According to LAK, the neutral V(Mg) defect (7-fold site) in trigonal Mg3Sb2 (under -1.5% of biaxial strain in the (0001) plane, 45-atom cell) has a theoretical widest gap near the Fermi level of 0.692 eV and a theoretical gap between filled and empty levels of 0.000 eV. Experimentally, undoped Mg3Sb2 (hexagonal, P-3m1) has a band gap of 0.82 eV. At the DFT-r2SCAN level, the (100) surface of GeO2 in P43212 (10.0 Å film) (remark: doubtful: it includes the strain energy of another functional's geometry) shows a surface energy of 0.5 J/m2. According to vdW-DF, tetragonal Cd4MgSe2Te3 (100) in I-4m2 (4.5 Å film) (remark: doubtful: it includes the strain energy of another functional's geometry) has a surface energy of 0.3 J/m2. According to DFT (LDA), L12 Fe3Ge (111) (10.5 Å film) has a magnetic moment of 1.6 μB/atom. According to PBE0@PBE, orthorhombic Zn2CdO3 (010) in Imm2 (20.4 Å film) has a theoretical smallest direct gap of 2.287 eV. According to DFT-r2SCAN, a two-dimensional structure of monoclinic NiPS3 in C2/m (2 layers) (remark: not the ground state) has a largest spin moment on one atom of 1.408 μB. According to DFT-PBEsol, C40 NbSi2 (0001) in P6222 (10.9 Å film) has a work function of 4.1 eV. Measurements on NbSi2 (P6222) find a work function of 4.2 eV. According to DFT-PBE, monoclinic AlInO3 (010) in Cc (6.1 Å film) has a mean distance to the nearest neighbour of 1.797 Å, a distance between the film's outermost nuclei of 5.323 Å and a shortest distance between two atoms of 1.705 Å. According to PBEsol+D3, trigonal AlGa2PAs2 (11-20) in P3m1 (7.9 Å film) has a theoretical band gap of 1.1 eV. At the rev-vdW-DF2 level, the neutral V(Mo) defect in trigonal MoPtSe3Te in P3m1 (24-atom cell) shows a density of states within about 0.4 eV of the Fermi level of 0.721 states/eV per atom. At the SevenNet-l3i5 (machine-learned potential) level, the neutral V(O) defect (site 4 of 9) in monoclinic YLa5O9 in Cm (45-atom cell, from the pure elements) shows a formation energy of 6.0 eV. According to DFT-r2SCAN, monoclinic Ni7Pd2Fe2Mn in Pm (remark: doubtful: it includes the strain energy of another functional's geometry) has a formation energy of -0.1 eV/atom.